With DFT-PBEsol, we obtain for the Arᵢ⁰ defect in BC8 germanium (32-atom cell, from the pure elements) a defect formation enthalpy ΔH_f of 3.2 eV.

With DFT-PBE, we obtain for the Va(Nb)⁰ defect in Ta₂NbC₃ (P3̄m1) (24-atom cell, from the pure elements) (remark: doubtful: it includes the strain energy of another functional's geometry) a defect formation enthalpy ΔH_f of 3.8 eV.

With r2SCAN+D3(BJ)-ATM, we obtain for the W(Ti)⁰ defect (site 2 of 2) in WTi₃C₄ (R3̄m) (32-atom cell, from the pure elements) a defect formation enthalpy ΔH_f of 1.6 eV.

Calculations on a neutral Cu vacancy in Ti2CuAl (Pmmm) (32-atom cell, from the pure elements) with DFT-PBEsol yield a defect formation enthalpy ΔH_f of 2.1 eV.

Calculations on a neutral Mg vacancy in MgZnO2 (P-4m2) (32-atom cell, from the pure elements) with optB88-vdW (remark: doubtful: it includes the strain energy of another functional's geometry) yield a defect formation enthalpy ΔH_f of 8.9 eV.

With PET-MAD-S 1.6 (machine-learned potential), we obtain for the C(N)⁰ defect (next to 6 Hf) in HfZrCN (R3̄m) (32-atom cell, from the pure elements) a defect formation enthalpy ΔH_f of 1.8 eV.

With DFT-PBEsol, we obtain for the Va(Ru)⁰ defect in RuNiAl₂ (P4/mmm) (32-atom cell, from the pure elements) a defect formation enthalpy ΔH_f of 2.1 eV.

With PET-MAD-S 1.6 (machine-learned potential), we obtain for the Mo(Ta)⁰ defect (site 2 of 2) in Ta₂TiMoS₈ (Pmm2) (24-atom cell, from the pure elements) (remark: doubtful: it includes the strain energy of another functional's geometry) a defect formation enthalpy ΔH_f of 0.5 eV.

With SevenNet-0+D3(BJ) (machine-learned potential), we obtain for the Va(Sb)⁰ defect in antimony sulfoiodide (Pnma) (24-atom cell, from the pure elements) a defect formation enthalpy ΔH_f of 2.3 eV.

With PET-OMat-S (machine-learned potential), we obtain for the Va(Li)⁰ defect in LiGdSe₂ (R3̄m) (28-atom cell, from the pure elements) a defect formation enthalpy ΔH_f of 2.6 eV.

Calculations on a neutral Si vacancy (site 3 of 3) in GeSi3 (Pmm2) (under +1% of biaxial strain in the (100) plane ({110} on the underlying cubic axes), 32-atom cell, Si-rich) with DFT-PBEsol yield a defect formation enthalpy ΔH_f of 3.2 eV.

Calculations on the Va(Li)⁰ defect in LiAu₂ (P3̄m1) (under +1.2% of biaxial strain in the (0001) plane ({111} on the underlying cubic axes), 27-atom cell, Li-rich) with DFT-PBEsol yield a defect formation enthalpy ΔH_f of 1.3 eV.

With AM05, we obtain for the Va(Cs)⁰ defect in Cs₂SnBrI₅ (I4mm) (36-atom cell, from the pure elements) (remark: doubtful: it includes the strain energy of another functional's geometry) a defect formation enthalpy ΔH_f of 4.1 eV.

Calculations on the Va(S)⁰ defect (site 1 of 3) in H₃AlS₃ (P2₁2₁2₁) (28-atom cell, from the pure elements) with DFT-PBE yield a defect formation enthalpy ΔH_f of 1.4 eV.

With MACE-MPA-0 (machine-learned potential), we obtain for the Ge(Si)⁰ defect in Ge₅Si (P6₃mc) (48-atom cell, Ge-rich) a defect formation enthalpy ΔH_f of 0.0 eV.

Calculations on the Siᵢ⁰ defect in GeSi₅ (P3m1) (24-atom cell, Ge-rich) with DFT-PBE (remark: doubtful) yield a defect formation enthalpy ΔH_f of 3.5 eV.